Computed values

At the r2SCAN (VASP) level, S on Si's site at the I3 (T2) stacking fault on (0001) in Si (space group P63/mmc) (charge 0) (remark: not checked against measurements) shows an E$_{seg}$ at the site nearest the fault plane, negative for binding of 0.107 eV, a ΔE$_{seg}$ (most favorable site near the fault, negative = segregation favored) of -0.015 eV and a Δγ per 1% of sites (dilute random solution estimate) of 7.1 mJ/m².
According to HSE06 on r2SCAN geometries, Be on Ga's site at the prismatic stacking fault on (11-20) in gallium nitride (GaN) (space group P6$_{3}$mc) (R = 1/2[1-101], q = -1) (remark: not checked against measurements) has an E$_{seg}$ at the site nearest the fault plane, negative for binding of -0.089 eV.
According to RPBE on r2SCAN geometries, Os on Ir's site at the top of the slip by 1/6[11-2] on (111) in Ir (space group Fm-3m) (remark: not checked against measurements) has an E$_{seg}$ at the site nearest the fault plane, negative for binding of 0.086 eV and a ΔE$_{seg}$ (most favorable site near the fault, negative = segregation favored) of -0.060 eV.
At the r2SCAN level, Cd on Ru's site at the coherent twin boundary on (10-12) in Ru (space group P63/mmc) (remark: not checked against measurements; the reference site may not be converged) shows a segregation energy at the smaller site in the fault plane (negative = bound) of 0.141 eV and a ΔE$_{seg}$ (most favorable site near the fault, negative = segregation favored) of -0.645 eV.
According to PBEsol on rescaled r2SCAN geometries (VASP), P on C's site at the single Shockley stacking fault (3,1) on (0001) in silicon carbide (SiC) (space group P6$_{3}$mc) (polytype 4H, Zhdanov numbers along the outward normal of the Si face, net charge +1) (remark: not checked against measurements; uncertain by about 0.005 eV from the potential step across the fault) has an energy change on moving the guest from a bulk cubic site on its lower-energy side of the polar fault to the site nearest the fault plane (negative if bound) of 0.096 eV and an energy change on moving the guest from a bulk cubic site on its lower-energy side of the polar fault to the lowest-energy site near the fault (negative if bound) of 0.014 eV.
At the PBEsol on r2SCAN geometries level, Au on Pt's site at the coherent twin boundary on (111) in platinum (Pt) (space group Fm-3m) (remark: not checked against measurements) shows an E$_{seg}$ at the site nearest the fault plane, negative for binding of -0.028 eV and a ΔE$_{seg}$ (most favorable site near the fault, negative = segregation favored) of -0.027 eV.
According to r2SCAN, Tl on In's site at the antiphase boundary on (110) in InAs (space group F-43m) (after sliding sideways from the ideal structure, charge 0) (remark: not checked against measurements) has an E$_{seg}$ at the site nearest the fault plane, negative for binding of -0.257 eV.
According to r2SCAN, Co on Al's site at the antiphase boundary on (112) in ruthenium aluminide (RuAl) (space group Pm-3m) (displacement vector 1/2[11-1], after lateral displacement from the ideal structure) (remark: not checked against measurements; this method probably overstates the magnetism) has an E$_{seg}$ at the site nearest the fault plane, negative for binding of -0.515 eV.
At the r2SCAN (VASP) level, Si on Ge's site at the I3 (T2) stacking fault on (0001) in Ge (space group P63/mmc) (charge 0) (remark: not checked against measurements) shows an E$_{seg}$ at the site nearest the fault plane, negative for binding of 0.007 eV and a ΔE$_{seg}$ (most favorable site near the fault, negative = segregation favored) of -0.010 eV.
At the r2SCAN (VASP) level, Sn on Al's site at the coherent twin boundary on (111) in aluminum (Al) (space group Fm-3m) (remark: not checked against measurements) shows an E$_{seg}$ at the site nearest the fault plane, negative for binding of -0.082 eV.
At the r2SCAN level, Ag on Cu's site at the coherent twin boundary on (111) in Cu (space group Fm-3m) (remark: not checked against measurements) shows an E$_{seg}$ at the site nearest the fault plane, negative for binding of -0.012 eV.
According to HSE06 on r2SCAN geometries, P on Te's site at the coherent twin boundary on (111) in ZnTe (space group F-43m) (a rotation twin, charge -1) (remark: not checked against measurements) has a dopant segregation energy at the site closest to the fault plane, taken from the side of the polar fault with the lower dopant energy, negative values meaning segregation is favored of 0.026 eV and a dopant segregation energy at the most favorable site near the fault, taken from the side of the polar fault with the lower dopant energy, negative values meaning segregation is favored of 0.001 eV.
At the HSE06 on r2SCAN geometries level, Ca on Ga's site at the intrinsic stacking fault on (111) in gallium antimonide (GaSb) (space group F-43m) (net charge -1 e) (remark: not checked against measurements) shows a dopant segregation energy at the site closest to the fault plane, taken from the side of the polar fault with the lower dopant energy, negative values meaning segregation is favored of -0.131 eV.
According to PBEsol on r2SCAN geometries, Te on Au's site at the top of the slip by 1/6[11-2] on (111) in gold (Au) (space group Fm-3m) (remark: not checked against measurements) has an E$_{seg}$ at the site nearest the fault plane, negative for binding of -0.155 eV.
According to RPBE on r2SCAN geometries, Cr on Ta's site at the top of the slip by 1/2[1-11] on (110) in Ta (space group Im-3m) (remark: not checked against measurements; this method finds another magnetic state) has an E$_{seg}$ at the site nearest the fault plane, negative for binding of 0.006 eV and a ΔE$_{seg}$ (most favorable site near the fault, negative = segregation favored) of -0.013 eV.
At the r2SCAN level, Mg on In's site at the antiphase boundary on (110) in InP (space group F-43m) (after sliding sideways from the ideal structure, charge -1) (remark: not checked against measurements; the reference site may not be converged) shows an E$_{seg}$ at the site nearest the fault plane, negative for binding of 0.485 eV and a ΔE$_{seg}$ (most favorable site near the fault, negative = segregation favored) of -0.062 eV.